DFT results

Compound, Symmetry, Case, Functional, Remark, Defect formation energy [eV]
NbW3SSe7, P3m1, "neutral V_{Se} defect (site 6 of 7), 36-atom supercell, elemental reference states", DFT (LDA), doubtful: it includes the strain energy of another functional's geometry, 3.46